Calculated properties

| Formula | Space group | System | Functional | Remark | Result | experiment |
|---|---|---|---|---|---|---|
| Ag2Pt3 | I4/mmm | (110) surface plane, 7.8 Å thick | MACE-MPA-0 (machine-learned potential) | - | surface energy 1.45 J/m2 | - |
| InGaB2As4 | P1 | neutral Ga-on-In antisite, 32-atom cell, from the pure elements | HSE06 hybrid DFT | doubtful: it includes the strain energy of another functional's geometry | E_form -0.63 eV | - |
| TaLuN2O | Fmmm | - | MACE-MPA-0 (machine-learned potential) | - | formation energy from the elements -1.90 eV atom⁻¹ | - |
| BiCa4Te2I | I4/mmm | neutral H_i defect, relative to the pure elements, supercell of 32 atoms | r2SCAN meta-GGA | doubtful: it includes the strain energy of another functional's geometry | E_form 1.30 eV | - |
| MgAl2Se4 | - | Ge substituting for Al in a sheet, 1 in 8 | mBEEF | doubtful: the moment doesn't fit the electron count, so bands are partly filled on this k-mesh | total spin magnetic moment of the cell 0.556 Bohr magnetons; max. atomic spin moment ms 0.110 Bohr magnetons | - |
| RuMn4Hf5 | P4/mmm | (110) surface plane, 8.9 Å thick | GGA-PBEsol | - | workfunction 4.42 eV | - |
| Au2Pd3Sr | P6/mmm | neutral V_Sr defect, relative to the pure elements, supercell of 36 atoms | PET-OMat-S (machine-learned potential) | - | E_form 4.35 eV | - |
| Sc4BBr3Cl2 | C2/m | (010) surface plane, 5.4 Å thick | r2SCAN meta-GGA | - | average DOS within approximately ±0.2 eV of the Fermi level 0.658 states/eV per atom | - |
| Ni2Rh5 | I4/mmm | neutral V_Rh defect (site 3 of 3), supercell size: 35 atoms | optPBE-vdW | - | average DOS within approximately ±0.4 eV of the Fermi level 1.581 states/eV per atom; spin polarization around the Fermi energy -8.65 %; max. atomic spin moment ms 0.389 Bohr magnetons | - |
| PdScP | P-62m | (10-10) surface plane, 11.3 Å thick | r2SCAN meta-GGA | - | mean nearest-neighbour (NN) spacing 2.522 Å; film thickness (nucleus to nucleus) 10.08 Å; shortest interatomic distance d_min 2.439 Å | - |
| PtMgTe | F-43m | neutral Mg_Pt defect, supercell size: 24 atoms | mTASK | - | average DOS within approximately ±0.4 eV of the Fermi level 0.197 states/eV per atom | - |
| Sn4Sb3Te | Cmmm | I substituting for Te, 1 in 4 | SOGGA11 | doubtful: it includes the strain energy of another functional's geometry | ΔE_sub 0.98 eV | - |
| TaLaCa2O6 | R-3 | neutral V_O defect, supercell size: 30 atoms | TASK | - | calculated widest DOS gap near the Fermi level EF 3.489 eV; calculated energy gap between occupied and unoccupied states 1.468 eV | - |
| AuRuTa | I4mm | (100) surface plane, 13.2 Å thick | r2SCAN+rVV10+SOC | - | workfunction 4.22 eV | - |
| Au4Pd3Y | Immm | (100) surface plane, 9.9 Å thick | PET-OMat-S (machine-learned potential) | - | surface energy 1.17 J/m2 | - |
| Al4CoRhRu2 | R3m | - | HSE06 hybrid DFT | - | calculated bandgap 0.00 eV | - |
| Zn2Ge3O8 | C2/m | (100) surface plane, 14.4 Å thick | HSE06 hybrid DFT | - | surface energy 0.49 J/m2 | - |
| SnAg3 | I4/mmm | (100) surface plane, 8.4 Å thick | BLYP | - | calculated bandgap 0.00 eV | bulk SnAg3 (Pmmn): band gap 0 eV (a metal, no gap) |
| Pt8Mo2VNb | Fmmm | - | r2SCAN meta-GGA | - | volume per atom 15.2 Å³/atom | - |
| GaAgP2S6 | C2 | isolated sheet, 1-layer | TASK | - | effective mass of electrons 0.87 m0 | - |
| ZnWNb6 | I4/mmm | neutral V_Nb defect (8-fold site), relative to the pure elements, supercell of 32 atoms | HSE06 hybrid DFT | doubtful: it includes the strain energy of another functional's geometry | E_form 3.00 eV | - |
| Zr3Y4O12 | P-1 | P_O defect (site 1 of 6), 1-in-24 replacement | GGA-PBEsol | - | ΔE_sub 6.83 eV | - |
| Zr2S3 | R-3 | (11-20) surface plane, 6.1 Å thick | HSE06 hybrid DFT | doubtful: it includes the strain energy of another functional's geometry | surface energy 0.63 J/m2 | - |
| InNa3P2O8 | C2/m | neutral V_O defect (site 1 of 3), supercell size: 42 atoms | GGA-PBEsol | - | calculated widest DOS gap near the Fermi level EF 3.045 eV; calculated energy gap between occupied and unoccupied states 3.045 eV | - |